First-principles data

1. thiospinel MnCr<sub>2</sub>S<sub>4</sub>: DFT-LDA net moment 0.14 μB per atom [expt.: saturation moment per atom = 0.171 μB (spinel, canted Yafet-Kittel spin structure)]
2. chalcopyrite CdSnAs2 (I-42d): rev-vdW-DF2 elastic constant C33 67.7 GPa, elastic constant C44 30.9 GPa, elastic constant C66 30.3 GPa